Calculated properties

[PBE] AgLiTa2O6 [Cmmm]: hole mass (harmonic mean over directions) = 0.905 m_e, shear modulus (Hill average) = 93.57 GPa, Young's modulus (Hill average) = 234.3 GPa, Poisson's ratio (Hill average) = 0.252, longitudinal speed of sound in a polycrystal = 6.000 km/s
[PBEsol] Ga3AlN4 [Pm], at 15 GPa (remark: doubtful): hole mass (harmonic mean over directions) = 0.622 m_e
[PBEsol] Ga3Al2BN6 [Cm], at 4 GPa: hole mass (harmonic mean over directions) = 0.689 m_e
[mBJ] KScAg4O4 [I-4m2]: hole mass (harmonic mean over directions) = 2.111 m_e
[PBEsol] ordered Mg0.5Zn0.5SiN2 [Pc], +1.2% [010] uniaxial strain: hole mass (harmonic mean over directions) = 1.128 m_e, energy relative to the unstrained cell = 1.160 meV/atom, uniaxial stress, positive in tension = 3.305 GPa
[r2SCAN] ordered In0.375Sc0.625N [P3m1]: hole mass (harmonic mean over directions) = 0.307 m_e
[revPBE] Ge3Si3N8 [R3] (remark: doubtful): hole mass (harmonic mean over directions) = 1.496 m_e
[GFN1-xTB (tight binding)] HfTi3O8 [Cm], +2.4% biaxial strain in the (010) plane, other dimensions held (remark: doubtful): hole mass (harmonic mean over directions) = 3.332 m_e